formula; space group; case; functional; remark; isotropic part of the ¹³⁹La hyperfine tensor [MHz]; b(¹³⁹La) (A∥ = a_iso + 2b) [MHz]
hexagonal La₂O₃; P3̄m1; Cu(La), charge +2, spin 1, about C1 symmetry, nucleus: La with 7 O at 2.29 to 2.70 Å, 2.69 Å from the atom with the most spin; PBEsol on HSE06 geometries; "a lower, rearranged state exists; the isotropic part lacks core polarization"; -13.8; 12.6